{"formula": "trigonal CaCu2Se2", "sg": "#164", "xc": "PET-OMAD-S (machine-learned potential)", "remark": "without LO-TO splitting", "ω_max(Γ) [1/cm]": 217}
{"formula": "trigonal CaAg2Se2", "sg": "#164", "xc": "PBEsol+D3(BJ)", "direction-averaged hole mass mh (harmonic mean) [m0]": 0.225}